DFT results

Calculations on polar orthorhombic (Pca21) ZrO2 with uncompensated vacancies on 1.56% of the O sites (stress-free, Zr32O63 cell, uniform polarization reversal with the polar and spacer layers swapping roles) with HSE06 on r2SCAN+rVV10 geometries yield a calculated band gap (at the transition state) of 2.25 eV.

With HSE06 on r2SCAN+rVV10 geometries, we obtain for the non-polar Pbcn phase of HfO2 with 6.25% of the cations replaced by Al and 1.56% of the O sites vacant for charge compensation (on a (001) polar-phase template at -3% epitaxial strain, in its own energetically favored orientation, one Hf30Al2O63 quasirandom configuration) (remark: not checked against measurements) a calculated band gap (counting any defect levels) of 5.52 eV.

With DFT (PBEsol), we obtain for antipolar o-Hf0.5Zr0.5O2 (Pbca) with 12.5% of cation sites occupied by Ga and 12.5% by Nb (zero external stress, random alloy modelled by one Hf12Zr12Ga4Nb4O64 SQS) (remark: not checked against measurements) a calculated band gap (counting any defect levels) of 3.03 eV.

Calculations on polar orthorhombic (Pca21) ZrO2 with Y on 6.25% of the cation sites, Ge on 3.12% of the cation sites and compensating vacancies on 1.56% of the O sites (stress-free, one quasi-random Zr29Y2GeO63 cell) with HSE06 on r2SCAN+rVV10 geometries (remark: not checked against measurements) yield a calculated band gap (counting any defect levels) of 5.17 eV.

Calculations on ZrO2 in the tetragonal P42/nmc phase with 6.25% cerium substitution on the cation sublattice (on a (001) polar-phase template at -3% epitaxial strain, in its own energetically favored orientation, one Zr30Ce2O64 quasirandom configuration) with DFT-LDA (remark: not checked against measurements) yield a calculated band gap (counting any defect levels) of 2.58 eV.

With HSE06 on r2SCAN+rVV10 geometries, we obtain for Ce-alloyed polar Pca2₁ HfO2 with Ce on 6.25% of cation sites (on a (111) polar-phase template at +1% epitaxial strain, in its own energetically favored orientation, one Hf30Ce2O64 quasirandom configuration) (remark: not checked against measurements) a calculated band gap (counting any defect levels) of 3.96 eV.

With HSE06 on r2SCAN+rVV10 geometries, we obtain for Al0.75Sc0.25N, layered hexagonal, buckling suppressed by constraint, In dopant on 8.33% of cation sites (zero external stress, random alloy modelled by one Al32Sc12In4N48 SQS) (remark: this method missed its lab check) a calculated band gap (counting any defect levels) of 3.21 eV.

Calculations on the 180° ferroelectric domain wall parallel to (100) in the polar orthorhombic (Pca2_1) phase of HfO2 (under -2% biaxial strain in the plane perpendicular to the polar axis, tetragonal pattern retained, polar layers displaced by ½ unit cell) with r2SCAN+rVV10 (remark: not checked against measurements) yield a calculated band gap (of a single domain, on the supercell's k-mesh) of 4.97 eV, a calculated band gap (with the walls, on the supercell's k-mesh) of 4.87 eV, a VBM position relative to the single-domain VBM of 0.06 eV and a change in conduction band minimum from the single-domain value of -0.04 eV.

Calculations on Hf0.5Zr0.5O2 in the tetragonal P42/nmc phase (on a (011) polar-phase template at -3% epitaxial strain, in its own energetically favored orientation, one Hf16Zr16O64 quasirandom configuration) with r2SCAN meta-GGA (remark: not checked against measurements; the tetragonal cell is distorted, and is tetragonal only on average) yield a calculated band gap of 4.76 eV.

Calculations on antipolar orthorhombic (Pbca) Hf0.5Zr0.5O2 with Ga on 6.25% of the cation sites and compensating vacancies on 1.56% of the O sites (clamped to the polar phase's (111) plane at +1% biaxial strain, in its own lowest orientation, one quasi-random Hf15Zr15Ga2O63 cell) with HSE06 on r2SCAN+rVV10 geometries (remark: not checked against measurements) yield a calculated band gap (counting any defect levels) of 5.34 eV.

With HSE06 hybrid DFT, we obtain for tetragonal (P42/nmc) ZrO2 with Sr on 6.25% of the cation sites and compensating vacancies on 3.12% of the O sites, with the dopants filling adjacent cation planes in turn, normal to the polar phase's b axis (stress-free, Zr30Sr2O62 cell) (remark: not checked against measurements) a calculated band gap (counting any defect levels) of 5.34 eV.

Calculations on Te-doped rutile TiO2 (1 Te replacing Ti in 8 formula units) (stress-free, space group Cm) with HSE06 on r2SCAN+rVV10 geometries (remark: not checked against measurements) yield a calculated band gap of 1.91 eV.

Calculations on HfO2:Sr (Pca2₁, 3.12% cation-site substitution, 1.56% of O sites vacant for charge balance) ((111) film, equibiaxial strain +2%, one SQS realization, cell contents Hf31SrO63) with HSE06 on r2SCAN+rVV10 geometries (remark: not checked against measurements) yield a calculated band gap (counting any defect levels) of 5.30 eV.

Calculations on Ca-doped m-ZrO2 (P21/c), 3.12 cat% Ca, with 1.56% compensating O vacancies (on a (001) polar-phase template at 0% epitaxial strain, in its own energetically favored orientation, one Zr31CaO63 quasirandom configuration) with HSE06 on r2SCAN+rVV10 geometries (remark: not checked against measurements) yield a calculated band gap (counting any defect levels) of 5.24 eV.

Calculations on wz-GaN with a cation-site Gd concentration of 50% (zero external stress, random alloy modelled by one Ga24Gd24N48 SQS) with HSE06 hybrid DFT (remark: this method missed its lab check; 4f levels left out) yield a calculated band gap (counting any defect levels) of 2.77 eV.

Calculations on Hf0.5Zr0.5O2:Ca (Pca2₁, 3.12% cation-site substitution, 1.56% of O sites vacant for charge balance) (biaxially strained (0%) (001) film, single Zr16Hf15CaO63 SQS, coherent polarization reversal through the tetragonal structure) with HSE06 on r2SCAN+rVV10 geometries yield a calculated band gap (at the transition state) of 5.54 eV.